DFT results

When the adsorbed product of the step OH* + MeSO3H → O3SMe* + H2O on hydroxylated MgO(111) surface with 13.1 bridging OH groups per nm² (adsorption density 1.09 nm⁻²) is calculated with r2SCAN on r2SCAN+rVV10 geometries (remark: the product may have lower forms), the adsorption-induced vacuum level shift ΔE_vac (relative to the surface without adsorbate) is 1.31 eV.
When intact adsorbed SnCl4 on β-Si3N4(0001) (6.0 NH2/nm², 6.0 NH/nm²) (adsorption density 0.67 nm⁻²) is calculated with r2SCAN on r2SCAN+rVV10 geometries, the adsorption-induced vacuum level shift ΔE_vac (relative to the surface without adsorbate) is 1.44 eV.
When intact adsorbed SF6 on clean α-Al2O3(0001) (adsorption density 0.73 nm⁻²) is calculated with r2SCAN on r2SCAN+rVV10 geometries, the adsorption-induced vacuum level shift ΔE_vac (relative to the surface without adsorbate) is -0.45 eV.
When intact adsorbed ClF3 on clean amorphous InGaZnO4 (adsorption density 0.86 nm⁻²) is calculated with r2SCAN on r2SCAN+rVV10 geometries (remark: one small patch, and a learned potential made the glass; partly dissociated, with a bond stretched by over 18%; at best metastable, as a reacted form is lower), the adsorption-induced vacuum level shift ΔE_vac (relative to the surface without adsorbate) is 0.41 eV.
When the adsorbed product of the step N-AlMe2* + NH3 → N-AlMe(NH2)* + CH4 (earlier: AlMe3 monomer binds at N-H and loses Me as CH4) on AlN(10-10) fully covered with Al-NH2 and N-H groups (one NH2 per top Al, one H per top N) (adsorption density 1.08 nm⁻²) is calculated with r2SCAN on r2SCAN+rVV10 geometries (remark: the product may have lower forms), the adsorption-induced vacuum level shift ΔE_vac (relative to the surface without adsorbate) is 0.06 eV.
We ran r2SCAN on r2SCAN+rVV10 geometries on the adsorbed product of the step Si-H* + CoCp2 → Si-Co(C5H5)* + CpH on Si(100)-(2×1) with two H atoms per dimer, one at each end (adsorption density 0.85 nm⁻²) (remark: the product may have lower forms) and found that its adsorption-induced vacuum level shift ΔE_vac (relative to the surface without adsorbate) is -0.41 eV.
When the adsorbed product of the step O-SiHCl2* + H2O → O-SiHCl(OH)* + HCl (earlier: SiHCl3 binds at O-H and loses Cl as HCl) on amorphous SiO2 with 4.1 OH per nm² (coverage 0.69 per nm²) is calculated with r2SCAN on r2SCAN+rVV10 geometries (remark: one small patch, and a learned potential made the glass; the surface is metastable, as it has a lower form; the product may have lower forms), the adsorption-induced vacuum level shift ΔE_vac (relative to the surface without adsorbate) is 0.18 eV.
When the adsorbed product of the step N-H* + MoO2Cl2 → N-MoO2Cl* + HCl on HfO2(001) (monoclinic, aminated, 3.8 bridging NH2 + 3.8 bridging OH per nm²) (adsorption density 0.95 nm⁻²) is calculated with r2SCAN on r2SCAN+rVV10 geometries (remark: the surface is metastable, as it has a lower form; the product may have lower forms), the adsorption-induced vacuum level shift ΔE_vac (relative to the surface without adsorbate) is 1.12 eV.